Computed values

Task: estimate the mBEEF result for C substituting for N (site 1 of 2) in Zr2Ti3RuN6 [C2/m] (16.7% C).
Answer: density of electronic states g(E) within roughly 0.4 eV on either side of the Fermi level 0.502 states/eV per atom

Task: estimate the r2SCAN result for NbIr3 [Pm-3m].
Answer: density of electronic states g(E) within roughly 0.4 eV on either side of the Fermi level 0.387 states/eV per atom

Task: estimate the r²SCAN+SOC result for a Cd_Al center in vanadium aluminum carbide MAX phase (sublattice concentration 1/8).
Answer: density of electronic states g(E) within roughly 0.4 eV on either side of the Fermi level 0.554 states/eV per atom

Task: estimate the r2SCAN result for TaWCo4 [P-3m1].
Answer: density of electronic states g(E) within roughly 0.4 eV on either side of the Fermi level 1.383 states/eV per atom

Task: estimate the rVV10 result for full-Heusler MnCo2Si.
Answer: density of electronic states g(E) within roughly 0.4 eV on either side of the Fermi level 0.369 states/eV per atom, spin polarization near the Fermi level 70.58 % and maximum spin magnetic moment on a single atom 2.906 Bohr magnetons
Experimentally, it has an ordered moment of 3.57 μB (Heusler, for Mn).

Q: What does HSE06 give for a neutral Zn_Cu center (site 3 of 4) in tetragonal Cu9ZnGa2 intermetallic [P4/mmm] (48-atom host supercell)?
A: The density of electronic states g(E) within roughly 0.4 eV on either side of the Fermi level is 0.210 states/eV per atom.

Q: What does HISS give for rhombohedral potassium ruthenium oxide KRuO3 [R-3]?
A: The density of electronic states g(E) within roughly 0.4 eV on either side of the Fermi level is 0.269 states/eV per atom.

Task: estimate the r²SCAN+rVV10 result for a Bi_Si center in cubic trimanganese silicide [Fm-3m] (Bi doping level: 12.5%) (remark: doubtful: the cells may be in different spin or electronic states, so their differences needn't come from the stated change).
Answer: density of electronic states g(E) within roughly 0.4 eV on either side of the Fermi level 0.663 states/eV per atom, spin polarization near the Fermi level 27.51 %, total spin magnetic moment of the cell 57.63 Bohr magnetons and maximum spin magnetic moment on a single atom 3.177 Bohr magnetons

Q: What does r2SCAN give for an O_N center in cubic cobalt nitride Co8N [Fm-3m] (sublattice concentration 1/4)?
A: The density of electronic states g(E) within roughly 0.4 eV on either side of the Fermi level is 0.792 states/eV per atom, the spin polarization near the Fermi level is -66.80 %, the total spin magnetic moment of the cell is 55.09 Bohr magnetons and the maximum spin magnetic moment on a single atom is 2.058 Bohr magnetons.

Q: What does PBEsol give for a Pb_Mn center in cubic MnCo2Sn intermetallic [Fm-3m] (sublattice concentration 1/8)?
A: The density of electronic states g(E) within roughly 0.4 eV on either side of the Fermi level is 0.456 states/eV per atom, the spin polarization near the Fermi level is 36.65 %, the total spin magnetic moment of the cell is 37.12 Bohr magnetons and the maximum spin magnetic moment on a single atom is 3.253 Bohr magnetons.

Q: What does r²SCAN+SOC give for Y3Fe4Si4 [I-42m]?
A: The density of electronic states g(E) within roughly 0.4 eV on either side of the Fermi level is 0.817 states/eV per atom.

Task: estimate the HSE06 result for a Hf_Sc center in Heusler ScNi2In (sublattice concentration 1/8).
Answer: density of electronic states g(E) within roughly 0.4 eV on either side of the Fermi level 0.464 states/eV per atom